First-principles data

Task: estimate the TASK on r2SCAN+rVV10 geometries result for a shorted capacitor of polar (Pca21) Hf0.5Zr0.5O2 (001) on Ti-ended TiN(111) and under Ta-ended TaN(111) (8 cation planes thick, ordered alloy, rock-salt TiN and rock-salt TaN strained to fit the film, abrupt single-domain model, polarization counted from cubic fluorite, polarized away from the top interface) (remark: the same calculation in HSE06 missed its lab check; an electrode reconstructed; the film became distorted at an interface).
Answer: conduction-band offset from the electrode Fermi level (P away from the interface) 1.26 eV, φ_Bn at the interface where P points from the film into the electrode 0.46 eV, hole SBH at the interface on the tail side of the polarization vector 4.05 eV and hole barrier height for polarization directed toward the interface 4.85 eV

Q: What does PBEsol on HSE06 geometries give for the (Li_{Ga} + Fe_{Ga}) complex in wurtzite GaN (charge 0, spin 5/2, about C1 symmetry, nucleus: Ga with 4 N at 1.94 to 1.95 Å, 3.21 Å from the atom with the most spin) (remark: the ground state is unsure; may be spin-contaminated; not a gapped ground state in this method)?
A: The ⁶⁹Ga quadrupole coupling constant is 8.22 MHz and the N↑ − N↓ in the atom's Voronoi cell is 0.023 electrons.

Q: What does RPBE//r2SCAN+rVV10 give for the etch step Cl2(g) → Cl (on the site's neighbour Si) + Cl (on the site's own Si), with the surface's Si-Si parted (the first reaction of Cl2 near the Si-Si back bond of (*Si)(*SiH)2SiH) on Si(110) with a single hydrogen atom chemisorbed on each first-layer silicon atom (1.25 nm² surface cell) (remark: r2SCAN+rVV10 missed its lab check on barriers; another bond may react more easily)?
A: The E_a (from the adsorbed state) is 0.62 eV, the energy of the transition state with respect to the infinitely separated reactants is 0.67 eV, the reverse activation barrier is 2.22 eV and the overall forward barrier (maximum energy rise between any two states in reaction order) is 0.67 eV.

Task: estimate the rev-vdW-DF2//r2SCAN+rVV10 result for the removal of one surface atom as Ir(g) on I-adsorbed Ir(100) (θ = 3.4 I/nm², initially adsorbate-free surface) (1.18 nm² surface cell) (remark: not checked against measurements; an upper bound).
Answer: energy required for removal at the least strongly held site found, any ligands being taken from the surface 8.11 eV

Q: What does ωB97M-V//ωB97X-D3(BJ) give for the PF3⁻ + Fe(CO)4 fragmentation channel of gas-phase Fe(CO)4(PF3)⁻ (remark: not checked against measurements; the double hybrid and the other functionals disagree; a ground state's spin is unsure; the ion is at best metastable)?
A: The ΔE of dissociation at 0 K is 2.53 eV.

Q: What does r2SCAN give for interstitial O near the interface of monoclinic ZrO2(001) on amorphous SiO2 (4.1 Å into the amorphous SiO2 from interface 1, bonded to 2 Si at charge 0, bonded to 2 Si at charge -2) (remark: one site in one model; includes a wider rearrangement of the stack; the defect moves or rebonds away from this site; not converged with the cell's size; its depth differs with its charge; the same calculation in HSE06 missed its lab check)?
A: The (0/-2) charge transition level above the VBM of monoclinic ZrO2 is 1.95 eV.

Task: estimate the r2SCAN+rVV10 result for one H2O molecule in amorphous GeS2 network (site of lowest insertion energy in one supercell, nearest atom of the unperturbed glass 1.95 Å from its center, tightest contact O–Ge 1.94 Å, thermal motion neglected) (remark: a learned potential made the glass; bonds of the glass change).
Answer: 7th largest harmonic wavenumber of the guest species with the host immobilized 420 cm-1, 8th largest harmonic wavenumber of the guest species with the host immobilized 310 cm-1 and 9th largest harmonic wavenumber of the guest species with the host immobilized 210 cm-1

Q: What does r2SCAN give for a Zn atom (neighbours O at 1.89, 2.00, 2.02 and 2.06 Å; nearest metal In at 2.98 Å; 3.1 Å from the defect) at an O vacancy (charge +2; the missing O was bonded to 2 In and 1 Ga; nearest metals In at 2.0 Å, Ga at 2.1 Å, In at 2.7 Å, Zn at 3.1 Å and Ga at 3.1 Å) in amorphous In-Ga-Zn oxide (In:Ga:Zn = 4:1:1) (remark: not checked against measurements; a learned potential made the glass; without the cell's charged background, about 0.2 eV higher per unit of positive charge; with the core hole its sign may differ)?
A: The initial-state Zn 1s core-level shift (CLS) from the mean Zn binding energy in the defect-free film is 0.31 eV and the initial-state ΔBE(Zn 1s) vs. the same atom without the defect is 0.38 eV.

Task: estimate the HISS result for the (H_{i} + Al_{Si}) complex in beta-Si3N4 (total spin moment of 0 μB in the 0 charge state and 1 μB in the -1 charge state, with a metastable structure in the -1 charge state) (remark: one charge is never the lowest (negative U); such values missed their lab check).
Answer: vertical optical ionization energy, electron to the conduction band, initial charge state -1 2.24 eV and photon energy of vertical emission on hole capture at charge -1, if radiative 4.38 eV

Task: estimate the PBEsol result for diffusion of the pair of substitutional Ta and a vacancy on Al sites along the Σ5 (310)[001] symmetric tilt grain boundary in CsCl-type IrAl (remark: not checked against measurements).
Answer: segregation energy relative to the same defect in bulk IrAl (negative = favourable) -1.22 eV

Task: estimate the LDA + Kubo-Greenwood on PBEsol geometries result for randomly distributed substitutional Br on Mo sites in Mo (Im-3m) (defect-to-lattice-site ratio 3.0:100, frozen ions, orientationally averaged).
Answer: residual (zero-temperature) resistivity 27.2 μΩ·cm and ρ_res/c (c = defect concentration) 9.1 μΩ cm per % of sites

Q: What does optB88-vdW//rev-vdW-DF2 give for the reaction H2* + I* → HI* + H* on Al/Sc-terminated Al3Sc(111) precovered with 6.0 I per nm² (surface cell area 1.16 nm²) (remark: the same calculation in rev-vdW-DF2 missed its lab check on clean surfaces' barriers; the barrier may be too high, as the path starts above the reactants' lowest state; it binds differently on the clean surface)?
A: The transition-state destabilization relative to the clean surface, both energies referenced to the gas (positive = less stable) is 0.57 eV.

Task: estimate the r2SCAN+rVV10 result for a free-standing (10-10) film of 6 cation layers cut from wurtzite (P63mc) AlN (3×2 cell, bare, doped with 1 Y for Al per 92 Å² cell, dopants in the middle layers) (remark: not checked against measurements).
Answer: average effective coordination number of Y 4.0, average bond length d_avg at the Y site 2.171 Å, mean net atomic charge of Y from Bader analysis 1.96 e and change in bond vectors far from the dopant atoms (mean) 0.01 Å

Q: What does PBEsol give for the band of the symmetric C-H stretch of CH3 bonded to Hf (one mode per cell) at the reacting site after the step O-H* + HfCp2Me2 → O-Hf(C5H5)2Me* + CH4 on α-cristobalite SiO2(101) with 4.9 single silanols per nm² (1.6 nm² cell) (remark: not checked against measurements; the product may have lower forms)?
A: The integrated IR absorption intensity per cell, polarised along the surface normal is 3.4 km/mol.

Task: estimate the HISS result for missing N atom near the interface of a SiO2 film on GaN(1-100) (depth in GaN = 0.5 Å, relative to interface 1) (remark: one site in one model; includes a wider rearrangement of the stack; the carrier is trapped on other atoms nearby; the same calculation in HSE06 missed its lab check).
Answer: Fermi level position above the GaN VBM where the stable charge state changes between +1 and 0 3.34 eV and Fermi level position above the GaN VBM where the stable charge state changes between 0 and -1 3.63 eV

Task: estimate the HSE06//r2SCAN+rVV10 result for the reaction Br(g) → Br(surface) on Br-covered buckled-dimer Si0.5Ge0.5(100)-p(2×2) (9.8 Br per nm², starting from the bare surface) (1.23 nm² surface cell) (remark: r2SCAN+rVV10 missed its lab check on metals; a rebuilt layer, which a real surface needn't reach; one random arrangement of the alloy).
Answer: integral reaction energy at this coverage, averaged from zero coverage -2.70 eV